{"formula": "trigonal BiNiPaO6", "sg": "P312", "xc": "r²SCAN+U", "formation energy [eV per atom]": -2.2}
{"formula": "trigonal CaAlTeO6", "sg": "P-31c", "xc": "r²SCAN", "formation energy [eV per atom]": -2.1}
{"formula": "tetragonal FeGeMoO6", "sg": "P4_2nm", "xc": "r²SCAN+U", "formation energy [eV per atom]": -1.9}
{"formula": "ThCr2Si2-type SmCo2Si2", "xc": "r²SCAN", "formation energy [eV per atom]": -0.7}
{"formula": "monoclinic Li2DyTmSe4", "sg": "P2/m", "xc": "r²SCAN", "formation energy [eV per atom]": -2.0}
{"formula": "Ba3Ca2Ag2", "sg": "C2/m", "xc": "r²SCAN", "formation energy [eV per atom]": -0.1}
{"formula": "trigonal TlAgBaF6", "sg": "P312", "xc": "r²SCAN", "formation energy [eV per atom]": -2.5}
{"formula": "tetragonal CeNpO2Te", "sg": "I4mm", "xc": "r²SCAN", "formation energy [eV per atom]": -3.1}
{"formula": "orthorhombic CaAg3Ge2", "sg": "Immm", "xc": "r²SCAN", "formation energy [eV per atom]": -0.2}
{"formula": "Zr3Cu2Al7", "sg": "R-3m", "xc": "r²SCAN", "formation energy [eV per atom]": -0.5}
{"formula": "Sc4NiRh2Zn", "sg": "R-3m", "xc": "r²SCAN", "formation energy [eV per atom]": -0.7}
{"formula": "triclinic Na2Mo2O7", "sg": "P-1", "xc": "r²SCAN", "formation energy [eV per atom]": -2.2, "experiment": "Na2Mo2O7 (Cmce): formation enthalpy = -2245.1 kJ/mol (298 K)"}
{"formula": "rhombohedral NiPt2Ag", "sg": "R-3m", "xc": "r²SCAN", "formation energy [eV per atom]": -0.1}
{"formula": "MgPdZnGa2", "sg": "P21/m", "xc": "r²SCAN", "formation energy [eV per atom]": -0.3}
{"formula": "tetragonal CaAgBi2", "sg": "P4/mmm", "xc": "r²SCAN+rVV10", "formation energy [eV per atom]": -0.4}
{"formula": "ScFe2B2", "sg": "I4/mmm", "xc": "r²SCAN", "formation energy [eV per atom]": -0.5}